DFT results

Compound; Space group; Case; Theory; Result
Ho₁₁Mn₄Pb₉; Cmmm; -; DFT-PBE; "a 14.09 Å; unit-cell edge length b 21.11 Å; lattice constant c 4.136 Å"
AlB3N4; P-6m2; at 2 GPa; PBE+D3(BJ); "a 2.699 Å; lattice constant c 12.36 Å; ρ_calc 2.458 g/cm^3; mean nearest-neighbor separation 1.558 Å; shortest N–X distance (X in the first shell) 1.558 Å; maximum first-shell N–neighbour separation r_max 1.558 Å"
AlInPSb; Pmm2; +2% biaxial strain in the (001) plane; DFT-PBE; "a 4.331 Å; unit-cell edge length b 4.401 Å; lattice constant c 5.947 Å; ρ_calc 4.314 g/cm^3; mean nearest-neighbor separation 2.567 Å; shortest Sb–X distance (X in the first shell) 2.671 Å"
Co₃Cu₃Ni₄; P3m1; -3% biaxial strain in the (0001) plane; DFT-PBEsol; "a 2.393 Å; lattice constant c 20.61 Å; ρ_calc 9.784 g/cm^3; mean nearest-neighbor separation 2.393 Å; shortest Co–X distance (X in the first shell) 2.393 Å; maximum first-shell Co–neighbour separation r_max 2.536 Å"
AgFeSi₂; Pmn2₁; at 6 GPa; DFT-PBEsol; "a 3.104 Å; unit-cell edge length b 5.559 Å; lattice constant c 6.152 Å; ρ_calc 6.880 g/cm^3; mean nearest-neighbor separation 2.325 Å"
AlLiMnO₄; Pnma; -; PBE+U; "a 9.356 Å; unit-cell edge length b 2.867 Å; lattice constant c 10.02 Å"
NbSe₂Te₂W; P3m1; -1% biaxial strain in the (0001) plane; PBE+D3(BJ); "a 3.416 Å; lattice constant c 13.13 Å; ρ_calc 8.638 g/cm^3; mean nearest-neighbor separation 2.621 Å; shortest Nb–X distance (X in the first shell) 2.571 Å; maximum first-shell Nb–neighbour separation r_max 2.770 Å"
GePd₂Si; Pmn2₁; -; DFT (r2SCAN); "a 3.463 Å; unit-cell edge length b 5.750 Å; lattice constant c 6.213 Å; ρ_calc 8.418 g/cm^3; mean nearest-neighbor separation 2.472 Å; shortest Ge–X distance (X in the first shell) 2.512 Å"
Nb3WO8; Cmmm; -; DFT (r2SCAN); "a 6.987 Å; unit-cell edge length b 7.019 Å; lattice constant c 5.697 Å; ρ_calc 7.020 g/cm^3; mean nearest-neighbor separation 1.999 Å"
O₄PaY; I4₁/amd; +1.5% biaxial strain in the (001) plane; DFT (r2SCAN); "a 5.448 Å; lattice constant c 10.63 Å; ρ_calc 8.081 g/cm^3; mean nearest-neighbor separation 2.316 Å; shortest Pa–X distance (X in the first shell) 2.304 Å; maximum first-shell Pa–neighbour separation r_max 2.304 Å"
Nb₂O₁₀TaV; Amm2; -; DFT-PBEsol; "a 7.010 Å; unit-cell edge length b 7.027 Å; lattice constant c 9.256 Å; ρ_calc 4.208 g/cm^3; mean nearest-neighbor separation 1.813 Å"
O₄TiV; P2₁/c; +1.5% biaxial strain in the (001) plane; DFT (LDA); "a 5.434 Å; unit-cell edge length b 4.596 Å; lattice constant c 5.311 Å; ρ_calc 4.536 g/cm^3; mean nearest-neighbor separation 1.893 Å; shortest O–X distance (X in the first shell) 1.885 Å"